Computed values

Calculations on the vapor-phase conversion of Co(CH2CHCH2)(CO)3 and AlCl3 into CoCl(CO)3 and Al(CH2CHCH2)Cl2 by exchange of ligands with ωB97X-D3(BJ) (ωB97X-V for some structures) yield a TS entropy at 298 K and 1 bar relative to separated reactants (singlet pathway, step 1 of 2) of -178.5 J/(mol K) and a ΔE_ZPE (separated reactants → transition state of singlet step 1 of 2) of -0.2 kJ/mol. With r2SCAN+rVV10, we obtain for acetic acid adsorbed on fluorinated rutile SnO2(110), with 4.7 terminal F and 4.7 bridging F per nm² (molecularly adsorbed at 0.78 per nm²) a shortest interfacial O-Sn bond, adsorbate O to substrate Sn of 2.17 Å, a shortest hydrogen bond donated by the adsorbate's O-H group, H···F distance of 1.85 Å, a largest adsorption-induced change in C-O bond length of -0.053 Å, a largest adsorption-induced change in O-H bond length of 0.019 Å and a largest change in carbon-carbon bond length on adsorption of -0.019 Å. With DFT (PBEsol), we obtain for a cluster of 5 Ru atoms on a single layer of 1T-HfS2 (lowest total energy among the structures sampled, no cluster-surface reaction) (remark: the same calculation in r2SCAN+rVV10 missed its lab check; a larger cell may hold a lower, longer shape; rests on an intact structure that is metastable against reacting with the surface) a −E_form per atom of the adsorbed cluster, relative to isolated adatoms (positive = stable) of 0.34 eV, a detachment energy of one atom to an isolated adatom of 0.51 eV, a formation energy per atom with respect to bulk metal of 1.74 eV and a mean adsorption energy per atom relative to free atoms (positive = exothermic) of 6.03 eV. Calculations on N on O's site in amorphous InGaZnO4 of low density (5.53 g/cm³) (at an O site originally bonded to In at 2.13 Å, In at 2.16 Å, In at 2.22 Å, In at 2.34 Å, Fermi level at the conduction band minimum, against ½N2 and ½O2) with HISS (remark: a learned potential made the glass; not checked against measurements, and a related check on crystals missed; a single hole may be bound too weakly; one site in one model) yield a formation energy at charge 0 of 4.85 eV. With one-shot HSE06 on r2SCAN+rVV10 orbitals and geometries, we obtain for a free-standing Hf0.5Zr0.5O2 slab (parent phase: polar orthorhombic Pca21, orientation: (011), cation layers: 12) (polar c axis, alternating Hf/Zr layers, bare surfaces named for the polarization before relaxation) (remark: not checked against measurements; the film left that phase as it relaxed, and what it became depends on the search; the k-mesh can miss a band edge) an ionization energy at the positive polar face of 6.91 eV, an ionisation energy at the polarisation's negative face of 6.91 eV, a depth of the conduction band minimum below the vacuum level of the positive polar face of 1.56 eV, an electron affinity (negative polarization face) of 1.56 eV and a theoretical Eg (counting any surface states) of 5.3 eV. With r2SCAN with HSE06 band edges, we obtain for a Ni_Si center in Si2ON2 (disilicon dinitride oxide) (space group No. 36) (best-case growth conditions for incorporation, μ_Ni = -0.02 eV and μ_Si = -1.69 eV with the elemental standard states as zero) (remark: not checked against measurements) a defect formation energy at the valence band maximum (q = +1) of 4.91 eV, a defect formation energy at the valence band maximum (q = 0) of 5.57 eV, a defect formation energy at the valence band maximum (q = -1) of 7.12 eV, a defect formation energy at the valence band maximum (q = -2) of 10.90 eV and a formation energy with the Fermi level at midgap of 3.81 eV. With harmonic transition-state theory on RPBE//rev-vdW-DF2, we obtain for the reaction CNH* → NH* + C* on N-terminated ε-TaN(10-11) a log₁₀ of the forward rate constant kf (s⁻¹) at 200 °C of -1.4, a log₁₀ of the forward rate constant kf (s⁻¹) at 300 °C of 1.1, a log₁₀ of the forward rate constant kf (s⁻¹) at 400 °C of 3.0 and a log₁₀(k_−1/s⁻¹), reverse step, per site with θ = 1 for each reacting adsorbate, T = 300 °C of -5.3. With a mean-field microkinetic model on optB88-vdW//rev-vdW-DF2 (worse than guessing on published processes), we obtain for AB-type thermal ALD of Mo on the Mo(110) substrate (A = Mo(N(CH3)2)4, B = H2O2) (doses: 10 Pa for 2 s then 100 Pa for 10 s, with 5 s purges) (remark: this model missed its lab check; the model has no sink for the precursor's carbon, so any that stays limits growth; saturation is unsure, as dense layers rebuild the surface; no growth of Mo, with solid MoO2 favoured; that may be false, as this functional puts deposition too far uphill) a net Mo loading per cycle at T = 100 °C of 0.00 atoms/nm², a net Mo loading per cycle at T = 200 °C of 0.00 atoms/nm², a net Mo loading per cycle at T = 300 °C of 0.00 atoms/nm² and a net Mo loading per cycle at T = 400 °C of 0.00 atoms/nm². Calculations on gaseous AsEt2 (name: diethylarsenic) with B2GP-PLYP-D3(BJ)//ωB97X-D3(BJ) (remark: not checked against measurements) yield a vertical ionization energy of 7.74 eV, a vertical electron affinity of 0.59 eV, an adiabatic electron affinity EA_ad of 0.76 eV and a negative-ion vertical detachment energy of 0.78 eV. Calculations on hydrogen interstitial defect in amorphous In-Ga-Zn oxide of metal composition In:Ga:Zn = 2:1:2 with HSE06 (relaxed in HSE06) (remark: a learned potential made the glass; not checked against measurements; leaves out levels buried in the valence band; some of its traps are shallow in r2SCAN, and may ionise in a larger cell) yield a standard deviation over sites of the filled Kohn-Sham defect level (charge -1, as a hydroxyl beside two trapped electrons) of 0.32 eV. With r2SCAN ΔSCF on r2SCAN+rVV10 geometries, we obtain for a surface Ti atom (bonded to 8 Si, and to N of the adsorbate; 0.1 Å below the adsorbate-free surface's top heavy atom) beside adsorbed atomic N on clean C54-TiSi2(001) (areal coverage of 0.64 per square nanometer) (remark: its lab check passed, but had no case like this; the thin slab distorts; the surface is metastable, as it has a lower form; its calibration, in a metal, may not carry over) a binding energy of the Ti 2p3/2 photoemission line (zero at the Fermi level, calibrated using one measured line) of 453.87 eV. With DFT (PBEsol), we obtain for polar orthorhombic (Pca21) HfO2 with Gd on 6.25% of the cation sites and Ta on 6.25% of the cation sites (stress-free, one quasi-random Hf28Gd2Ta2O64 cell, single domain, axis 1 the long one and 3 along the polarization as counted from fluorite) (remark: not checked against measurements) an e33 of -1.40 C/m2, an e31 of -1.62 C/m2, an e32 of -1.43 C/m2, an e15 of -0.23 C/m2 and an e24 of 0.72 C/m2.